Calculated properties

Task: estimate the r²SCAN+rVV10 result for WMoTe4 (Pmn21).
Answer: enthalpy of formation -0.20 eV per atom

Q: What does r2SCAN give for chalcopyrite BeSnP2?
A: The enthalpy of formation is -0.29 eV per atom.

Task: estimate the r2SCAN result for LiNi8Ga3O16 (#6).
Answer: enthalpy of formation -1.44 eV per atom

Q: What does r2SCAN give for LiCo2O4 (#10)?
A: The enthalpy of formation is -1.48 eV per atom.

Q: What does r2SCAN give for Mg2Ti7O15 (#11)?
A: The enthalpy of formation is -3.27 eV per atom.

Q: What does r2SCAN give for NaLi2In3Rh4F24 (#148)?
A: The enthalpy of formation is -2.39 eV per atom.

Task: estimate the r2SCAN result for Ba16Ru3O20 (#71).
Answer: enthalpy of formation -2.50 eV per atom

Q: What does r²SCAN+rVV10 give for Cs2WO4 (#42)?
A: The enthalpy of formation is -2.34 eV per atom.

Task: estimate the r2SCAN result for Sr5Nb4O15 (#165).
Answer: enthalpy of formation -3.21 eV per atom

Q: What does r2SCAN give for BiZnAsO6 (P-31c)?
A: The enthalpy of formation is -1.17 eV per atom.

Q: What does HSEsol give for Ba24AuIn16P31 (#1)?
A: The enthalpy of formation is -0.93 eV per atom.

Task: estimate the HSEsol result for LiGdCu8Mg2Si4Te4Se12 (#6).
Answer: enthalpy of formation -0.65 eV per atom